Simulation summary

FeLaS3 (Pm-3m)
functional: r2SCAN meta-GGA
net spin moment: 0.7 μB/atom

CrHfN2 (P-6m2)
functional: r2SCAN+rVV10
net spin moment: 0.5 μB/atom

GaMn3N (P4/mmm)
functional: DFT (PBE)
remark: not the ground state
net spin moment: 0.0 μB/atom

NiSO3 (Pnma)
functional: r2SCAN meta-GGA
net spin moment: 0.0 μB/atom

1T-VTe2 (P-3m1), +3% [0001] uniaxial strain
functional: PBE+rVV10L
net spin moment: 0.2 μB/atom

Ni7Co2Fe3 (P-4m2)
functional: DFT (PBEsol)
net spin moment: 1.3 μB/atom

CuNiCo10 (P3m1), biaxially strained by +0.8% in the (0001) plane
functional: DFT (PBE)
remark: doubtful
net spin moment: 1.5 μB/atom

Ni3Co3Fe2 (Pmmm), (001)-plane biaxial strain: +4.5%, cell clamped out of plane
functional: DFT (PBE)
net spin moment: 1.6 μB/atom

NiPd3FeMn3 (Imm2)
functional: DFT (PBEsol)
remark: not the ground state
net spin moment: 2.0 μB/atom

VCo2Si (Fm-3m)
functional: DFT-LDA
net spin moment: 0.7 μB/atom

AgNd2LiAs4 (P-4m2)
functional: DFT (PBE)
net spin moment: 0.7 μB/atom

Sn4Cu3O12 (Im-3)
functional: r2SCAN+rVV10
net spin moment: 0.1 μB/atom